Relaxed structures from a DFT study of the reaction SiH2Cl2* → SiH2Cl* + Cl* on Si-terminated NbSi2(10-12) precovered with 3.9 N(CH3)2 per nm²

They can include metastable forms and reference structures, such as a clean host or a free molecule. Learned potentials proposed many of the starting structures, and made any amorphous part.

A slab (C12H36N6Nb27Si60), relaxed in rev-vdW-DF2 with the first 45 atoms held:
141
Lattice="14.3393 0 0 -4.658 10.7008 0 0 0 25" pbc="T T F"
Si 10.837 1.617 6
Si 6.56 2.243 6.037
Si -0.275 5.184 6
Si 9.787 5.81 6.037
Si 2.952 8.751 6
Si -1.325 9.377 6.037
Si 13.782 0.504 6.487
Si 2.67 4.071 6.487
Si 5.897 7.638 6.487
Nb 8.364 0.541 6.881
Si 4.105 1.081 6.863
Nb 11.592 4.108 6.881
Si 7.332 4.648 6.863
Nb 0.479 7.674 6.881
Si 10.559 8.215 6.863
Nb 0.284 2.986 7.313
Nb 3.511 6.553 7.313
Nb 6.738 10.12 7.313
Nb 1.702 0.082 7.744
Nb 4.929 3.648 7.744
Nb 8.156 7.215 7.744
Si 9.119 3.031 7.763
Si -1.993 6.598 7.763
Si 1.234 10.165 7.763
Si 12.238 1.901 8.138
Si 1.126 5.468 8.138
Si 4.353 9.035 8.138
Si 6.803 2.023 8.588
Si 2.526 2.649 8.626
Si 10.03 5.59 8.588
Si 5.753 6.216 8.626
Si -1.082 9.157 8.588
Si 8.981 9.783 8.626
Si 9.748 0.911 9.076
Si -1.364 4.478 9.076
Si 1.863 8.045 9.076
Nb 4.331 0.947 9.47
Si 0.071 1.487 9.451
Nb 7.558 4.514 9.47
Si 3.298 5.054 9.451
Nb 10.785 8.081 9.47
Si 6.525 8.621 9.451
Nb 10.589 3.393 9.901
Nb -0.523 6.96 9.901
Nb 2.704 10.526 9.901
Nb 12.006 0.491 10.313
Si 5.078 3.426 10.306
Nb 0.887 4.067 10.295
Si 8.316 7.026 10.319
Nb 4.122 7.64 10.302
Si -2.807 10.553 10.312
Si 8.222 2.288 10.713
Si 11.442 5.866 10.712
Si 0.338 9.43 10.705
Si 2.703 2.436 11.21
Si 12.838 3.058 11.179
Si 1.731 6.628 11.17
Si 4.947 10.203 11.192
Si 5.93 6.042 11.32
Si 9.182 9.586 11.27
Si 5.728 1.325 11.716
Si 8.973 4.894 11.749
Si -2.165 8.464 11.704
Nb 0.327 1.372 12.011
Nb 3.532 4.958 12.04
Nb 6.778 8.536 11.996
Si 10.394 1.868 12.158
Si -0.668 5.407 12.215
Si 2.531 9.022 12.217
Nb 3.322 0.221 12.403
Nb 6.549 3.784 12.359
Nb 9.825 7.346 12.369
Nb 0.091 7.963 12.803
Si 12.219 0.331 12.936
Nb 7.975 0.822 12.866
Si 1.154 3.83 12.9
Nb 11.236 4.356 12.885
Si 4.355 7.438 12.908
Si 4.132 2.669 13.138
Si -3.661 9.759 13.194
Si 7.45 6.3 13.292
Si 8.808 3.221 13.56
Si -2.192 6.827 13.563
Si 0.907 10.355 13.55
Si 13.067 2.648 13.771
Si 1.792 6.212 13.789
Si 5.089 9.675 13.821
N 6.63 0.412 14.835
N 10.03 3.738 14.843
H 5.852 2.387 14.952
N 7.294 6.298 15.041
H 10.329 1.661 15.079
H 5.914 4.718 15.145
H 9.728 5.8 15.133
H 8.24 8.17 15.226
H 3.545 4.514 15.328
H 2.636 9.155 15.282
H 14.002 0.384 15.414
N -0.843 2.429 15.462
N 2.041 5.97 15.507
N 5.45 9.262 15.523
C 6.17 1.574 15.614
H 4.342 7.468 15.552
C 10.293 2.565 15.696
C 9.992 4.916 15.713
H 11.503 0.109 15.835
H -1.151 4.488 15.791
C 6.643 5.237 15.789
C 2.395 10.09 15.803
C 7.933 7.323 15.857
C -0.137 1.286 16.009
H 0.962 1.443 16.019
H 0.575 7.403 15.979
C 2.965 5.029 16.107
H 7.007 1.943 16.233
H 11.251 2.674 16.221
H 7.348 4.476 16.177
H 10.992 5.075 16.15
C 4.784 8.198 16.247
H 5.327 1.299 16.276
C -0.663 3.623 16.269
H 3.283 10.448 16.345
H 9.478 2.453 16.438
H 0.41 3.866 16.381
H 8.828 6.956 16.39
C 6.154 10.174 16.407
H 9.277 4.772 16.544
C 1.266 6.712 16.486
H 1.585 9.888 16.529
H 7.245 7.69 16.628
H 2.435 4.261 16.704
H 6.096 5.649 16.654
H 3.669 5.545 16.788
H 5.49 7.668 16.907
H 3.977 8.568 16.909
H 10.13 0.128 16.989
H -0.465 1.098 17.05
H 0.666 6.032 17.121
H 6.754 9.606 17.141
H 1.925 7.296 17.158
H -1.087 3.487 17.284
